Calculated properties

r²SCAN gives ScLaPt2Al2 (P-3m1) a ΔH$_f$ of -1.2 eV atom⁻¹.
GGA-PBEsol predicts that Ta4CN (I-4m2) has a ΔH$_f$ of -0.7 eV atom⁻¹.